First-principles data

Q: What does DFT-r2SCAN give for a Ga atom (neighbours O at 1.83, 1.92 and 1.96 Å; H at 1.51 Å; nearest metal Ga at 2.85 Å; 1.51 Å from the defect) at interstitial H (charge -1; as H on metal; nearest metals Ga at 1.5 Å, Ga at 2.4 Å, Ga at 3.1 Å, Ga at 3.2 Å and Ga at 3.3 Å) in a-Ga$_2$O$_3$ (remark: not checked against measurements; a learned potential made the glass; usually not the lowest form at this charge; without the cell's charged background, about 0.2 eV higher per unit of positive charge; with the core hole its sign may differ)?
A: The initial-state contribution to the Ga 1s binding energy shift from the average over Ga atoms in the defect-free film is -0.46 eV and the initial-state Ga 1s core-level binding energy shift relative to the same atom in the defect-free structure is -0.61 eV.